Simulation summary

With r²SCAN+U, we obtain for NiV2O4(SeO3)2 (P-1) a magnetic moment of 0.00 μB per atom. Calculations on Sr3CrSb2O9 (P-3m1) with r²SCAN+U yield a magnetic moment of 0.24 μB per atom. Calculations on CoNb$_{3}$C (Cmcm) with r2SCAN meta-GGA yield a magnetic moment of 0.00 μB per atom. With r2SCAN meta-GGA, we obtain for Sc2Sb (P4/nmm) a magnetic moment of 0.14 μB per atom. Calculations on Fe$_{2}$BaOS$_{2}$ (Pmmn) with r2SCAN meta-GGA yield a magnetic moment of 0.00 μB per atom. Calculations on UNiKTe$_{3}$ (Cmcm) with r²SCAN+rVV10 yield a magnetic moment of 0.00 μB per atom. With r2SCAN meta-GGA, we obtain for Fe$_{8}$Hf$_{3}$Si (R3m) a magnetic moment of 1.31 μB per atom. With r²SCAN+rVV10, we obtain for CdCuBr$_{4}$ (P2$_{1}$/c) a magnetic moment of 0.00 μB per atom.